Crystal  Theory  Theoretical band gap [eV]
double perovskite TaAlSr2O6  HSE06  5.22